First-principles data

| Crystal | System | Functional | Remark | Result |
|---|---|---|---|---|
| silanol-terminated SiO2(101) in the α-cristobalite structure, α_OH = 4.9 OH/nm² (single silanols only) | reaction O-Cu(hfac)* + H2O → O-Cu(OH)* + Hhfac (co-reactant's ligand exchange; following O-H* + Cu(hfac)2 → O-Cu(hfac)* + Hhfac; the grafted Cu is bonded to one O of the surface), 1.63 nm² surface cell | transition-state theory on rev-vdW-DF2//r2SCAN+rVV10 | r2SCAN+rVV10 missed its lab check on barriers; a higher saddle may lie on the way; the products lie above the transition state | log10 of the rate constant of crossing the barrier in s⁻¹ (from the adsorbed state, 300 °C) 2.9; log10 of the rate constant of crossing the barrier in s⁻¹ (from the adsorbed state, 400 °C) 4.4 |
| Ge(100)-(2×1), with one H on each dimer atom | reaction Ge-H* + Zr(NMe2)4 → Ge-Zr(NMe2)3* + HNMe2 (ligand exchange on a hydrogen-ended surface), 1.28 nm² cell | transition-state theory on ωB97M-V//r2SCAN+rVV10 | not checked against measurements | log10 of the rate constant of crossing the barrier in s⁻¹ (from the adsorbed state, 100 °C) 6.1; log10 of the rate constant of crossing the barrier in s⁻¹ (from the adsorbed state, 200 °C) 7.5; log10 of the rate constant of crossing the barrier in s⁻¹ (from the adsorbed state, 300 °C) 8.4; log10 of the rate constant of crossing the barrier in s⁻¹ (from the adsorbed state, 400 °C) 9.0 |